Calculated properties

Hf3Se2 (space group I4/mmm), two-dimensional crystal, 1 layer by rVV10 (remark: doubtful) → vacuum work function 4.1 eV
PtSeTe(010) (space group C2/m), 6.0 Å film by mBEEF → vacuum work function 5.5 eV
Ta2VW3 (space group P4/mmm), (110) surface, 6.7 Å film by HSE12s → vacuum work function 5.0 eV
InAu2SbBi2, (11-20) slab, about 9 Å thick (on the ordered crystal's own axes), with Al for the outermost In by SG4 → vacuum work function 4.0 eV
RhCo4 (space group I4/mmm), (110) surface, 3.6 Å film by GGA-PBEsol → vacuum work function 4.8 eV
Fe8Co2Si (space group C2/m), (100) surface, 13.7 Å film by HISS → vacuum work function 4.1 eV
Pt2LaGe(100) (space group Cmcm), 10.2 Å film by r²SCAN → vacuum work function 3.6 eV
TaNb2Mo3 (space group Cmmm), (010) surface, 9.2 Å film by r²SCAN → vacuum work function 4.6 eV
ZnSr2Ba2, (001) slab, about 13 Å thick (on the ordered crystal's own axes), with Eu for the outermost Sr by r²SCAN → vacuum work function 2.7 eV
Ni3PdB2(110) (space group Fmm2), 5.6 Å film by vdW-DF → vacuum work function 4.8 eV
Ti2BN(001) (space group Cmcm), 9.0 Å film by HSE06 → vacuum work function 3.4 eV
TiRhCoSn (space group F-43m), (110) surface, 4.4 Å film by GAM (remark: not the ground state) → vacuum work function 3.9 eV